Computed values

According to r2SCAN+rVV10, SrO-terminated tetragonal SrTiO3(001), initially clean, with 14.9 HCl nm⁻² adsorbed (1.21 nm² cell) (remark: a lower structure may exist; a rebuilt layer, which a real surface needn't reach; from a provisional projection) has a mean ICOHP of the intact back bonds to Sr, Ti before the modification (surface O bonded to 2 H of the added atoms) of -3.64 eV and a mean ICOHP of the intact back bonds to Sr, Ti after the modification (surface O bonded to 2 H of the added atoms) of -1.85 eV.